DFT results

reaction SiH2Cl2* → SiH2Cl* + Cl* on Si-terminated CoSi2(111) precovered with 2.7 Me-amd per nm², 1.49 nm² cell, Me-amd: N,N'-dimethylacetamidinate | rev-vdW-DF2 (remark: the layer has a lower arrangement that the search missed; the barrier may be too low, as DFT didn't follow the whole path) | length of the breaking Cl-Si bond in the transition state 2.78 angstrom | rigid-slab imaginary frequency at the first-order saddle point, given as a positive number 87 cm⁻¹ | net Bader charge of the adsorbate at the transition state -0.65 e | zero-point energy contribution to the forward activation barrier -0.03 eV
the reaction SiH2Cl2* → SiH2Cl* + Cl* on Si-terminated NiSi2(111) precovered with 8.7 Cl per nm², 1.15 nm² cell | rev-vdW-DF2 (remark: the barrier may be too high, as the path starts above the reactants' lowest state; the surface itself rearranges; the layer rearranges into a higher form than its reference, and a lower one may exist) | length of the breaking Cl-Si bond in the transition state 2.62 angstrom | rigid-slab imaginary frequency at the first-order saddle point, given as a positive number 210 cm⁻¹ | net Bader charge of the adsorbate at the transition state -0.16 e | zero-point energy contribution to the forward activation barrier -0.02 eV
the reaction SiHCl3* → SiHCl2* + Cl* on Co/Si-terminated CoSi(100) precovered with 1.9 (EtCp) per nm², 1.56 nm² cell | rev-vdW-DF2 (remark: DFT didn't follow the whole path) | length of the breaking Cl-Si bond in the transition state 2.13 angstrom | rigid-slab imaginary frequency at the first-order saddle point, given as a positive number 110 cm⁻¹ | net Bader charge of the adsorbate at the transition state -0.15 e | zero-point energy contribution to the forward activation barrier -0.03 eV
reaction SiH2Cl2* → SiH2Cl* + Cl* on Si-terminated PtSi(011) (axes b < a < c) precovered with 3.8 CH3 per nm², A = 1.58 nm² | rev-vdW-DF2 | length of the breaking Cl-Si bond in the transition state 2.37 angstrom | rigid-slab imaginary frequency at the first-order saddle point, given as a positive number 166 cm⁻¹ | net Bader charge of the adsorbate at the transition state -0.26 e | zero-point energy contribution to the forward activation barrier -0.06 eV
the reaction SiHCl3* → SiHCl2* + Cl* on Ni-terminated δ-Ni2Si(100) (axes b < a < c) precovered with 5.7 Cl per nm², 1.05 nm² cell | rev-vdW-DF2 (remark: the barrier may be too high, as the path starts above the reactants' lowest state) | length of the breaking Cl-Si bond in the transition state 2.59 angstrom | rigid-slab imaginary frequency at the first-order saddle point, given as a positive number 65 cm⁻¹ | net Bader charge of the adsorbate at the transition state -0.25 e | zero-point energy contribution to the forward activation barrier 0.00 eV